Ti2YLaO6 (Pm) was studied in WC (remark: doubtful: it includes the strain energy of another functional's geometry), where its formation energy equals -3.10 eV per atom.